- Sr6La3Ga2GeV6O27 in P-31m: r2SCAN meta-GGA shear elastic modulus 98 GPa, modulus of elasticity in tension 252 GPa
- Ti3SnC2 MAX phase in P63/mmc, gap: HSE06, wavelength: 280, period: 113, width: 34, height: 169: r²SCAN, with independent particles 280 nm refractive index (RI) of the film 2.52, extinction coefficient κ of the film at a wavelength of 280 nm 2.73
- NbGaSi in Fdd2, (113) surface: r2SCAN meta-GGA specific surface energy 1.88 J/m^2
- AgTeO3 in P21/m: r2SCAN meta-GGA clamped-ion permittivity ε∞ computed with the r2SCAN functional 5.03
- Ga2Ba3Ge4 in No. 189: anisotropic Eliashberg theory in r²SCAN r2SCAN superconducting critical temperature from the anisotropic Eliashberg equations 0.9 K
- Cu2CdSnTe3S in Cm: HSE06 hybrid DFT theoretical minimum direct band gap 0.73 eV
- Mn2HF3 in P21/c: r2SCAN meta-GGA average volume per atom 12.4 Å^3/atom
- SnIn2S4 in No. 227: r2SCAN meta-GGA theoretical Eg 0.20 eV
- Be2B2O5 in Cm: r2SCAN meta-GGA E_f -2.65 eV atom⁻¹
- GaSbHBr in No. 156: r²SCAN+rVV10 average volume per atom 26.9 Å^3/atom
- TiHf7O16 in No. 1: HSE06 hybrid DFT theoretical Eg 4.75 eV
- In4CoCu11S16 in No. 115, compare: mixture: RPBE volume V from the Hammer–Hansen–Nørskov functional (RPBE) 20.40 Å^3/atom, formation energy computed using the RPBE functional -0.308 eV atom⁻¹, RPBE max. site moment 1.96 Bohr magnetons